Within r2SCAN, amorphous Co78Zr11Si11 (at.%) (remark: a learned potential made the glass; this method failed its lab check) is found to have a vibrational thermal conductivity at 300 K of 0.84 W/(m K).
amorphous Co82B12Ta6 was studied in r2SCAN (remark: a learned potential made the glass; this method failed its lab check), where its vibrational thermal conductivity at 300 K equals 0.86 W/(m K).
Within r2SCAN, amorphous Co74Ti5Si7B14 (at.%) (remark: a learned potential made the glass; this method failed its lab check) is found to have a vibrational thermal conductivity at 300 K of 0.89 W/(m K).
Within r2SCAN, amorphous Fe79B13P8 (at.%) (remark: a learned potential made the glass; this method failed its lab check) is found to have a vibrational thermal conductivity at 300 K of 0.93 W/(m K).
amorphous Fe70B24P6 was studied in r2SCAN (remark: a learned potential made the glass; this method failed its lab check), where its vibrational thermal conductivity at 300 K equals 0.83 W/(m K).
Within r2SCAN, amorphous Fe75Ta16W9 (at.%) (remark: a learned potential made the glass; this method failed its lab check) is found to have a vibrational thermal conductivity at 300 K of 0.59 W/(m K).
Within r2SCAN, amorphous Fe76Zr2Si13B9 (at.%) (remark: a learned potential made the glass; this method failed its lab check) is found to have a vibrational thermal conductivity at 300 K of 0.88 W/(m K).
amorphous Co80W8P12 (at.%) was studied in r2SCAN (remark: a learned potential made the glass; some cells are partly ordered; this method failed its lab check), where its vibrational thermal conductivity at 300 K equals 0.77 W/(m K).
amorphous Fe67Zr20Co13 (at.%) was studied in r2SCAN (remark: a learned potential made the glass; this method failed its lab check), where its vibrational thermal conductivity at 300 K equals 0.79 W/(m K).
amorphous Fe68B21Co11 was studied in r2SCAN (remark: a learned potential made the glass; this method failed its lab check), where its vibrational thermal conductivity at 300 K equals 0.92 W/(m K).
Within r2SCAN, amorphous Fe88B12 (at.%) (remark: a learned potential made the glass; this method failed its lab check) is found to have a vibrational thermal conductivity at 300 K of 0.97 W/(m K).
Within r2SCAN, amorphous Co58Mn9B33 (at.%) (remark: a learned potential made the glass; this method failed its lab check) is found to have a vibrational thermal conductivity at 300 K of 0.89 W/(m K).
Within r2SCAN, amorphous Fe77Cr5P18 (at.%) (remark: a learned potential made the glass; this method failed its lab check) is found to have a vibrational thermal conductivity at 300 K of 0.90 W/(m K).
Within r2SCAN, amorphous Co45Fe35Al10B10 (remark: a learned potential made the glass; this method failed its lab check) is found to have a vibrational thermal conductivity at 300 K of 0.90 W/(m K).
Within r2SCAN, amorphous Fe73Ni14P13 (remark: a learned potential made the glass; this method failed its lab check) is found to have a vibrational thermal conductivity at 300 K of 0.91 W/(m K).
amorphous Fe77B16Si7 was studied in r2SCAN (remark: a learned potential made the glass; this method failed its lab check), where its vibrational thermal conductivity at 300 K equals 0.90 W/(m K).